compound & symmetry & system & method & cell volume per atom [Å³ per atom] \\
\hline
rhombohedral InTlB$_2$O$_6$ & R$\bar{3}$ & -2% biaxial strain in the (11-20) plane & LDA & 10.6 \\